Computed values

Crystal; Symmetry; System; Method; Mean tensile surface stress (τ11 + τ22)/2 [N/m]
La2Y3Ni2(010) surface; C2/m, No. 12; La2Y3Ni2-terminated, with La2Y3Ni2 beneath; r2SCAN meta-GGA; 1.3
ZnVO3(010) surface; P-1, No. 2; O-terminated, with VO beneath; r2SCAN meta-GGA; 2.1
La4Pt2Bi(010) surface; Cmcm, No. 63; terminated by half a layer of La, with La beneath; r2SCAN meta-GGA; -0.1
Cu2MgSiTe4(110) surface; I-42m, No. 121; terminated by half a layer of Cu, with Te beneath; r²SCAN+rVV10; 0.3
Y6Ag5Au(001) surface; Cmmm, No. 65; terminated by half a layer of Ag, with 3 Y beneath; r2SCAN meta-GGA; 0.7
Sr2Pt2In(001) surface; C2/c, No. 15; terminated by half a layer of In, with Sr beneath; r2SCAN meta-GGA; 1.2
MnCrO4(011) surface; Cmcm, No. 63; terminated by 4 O, with Cr beneath; r²SCAN+U; 0.3
Pb3O(OH)2I2(001) surface; C2/m, No. 12; I-terminated, with Pb beneath; r2SCAN meta-GGA; 0.4
Ga2SnSe4(001) surface; Cccm, No. 66; terminated by half a layer of Sn, with Se beneath; r²SCAN+rVV10; -0.1
CoBe5(110) surface; F-43m, No. 216; terminated by half a layer of Be, with CoBe3 beneath; r2SCAN meta-GGA; 0.8
In2TeS2(110) surface; I41md, No. 109; In-terminated, with half a layer of S and Te beneath; r²SCAN+rVV10; 0.0
CsPO2S; P-1; (010) surface, ending in S over Cs; r²SCAN+rVV10; 0.2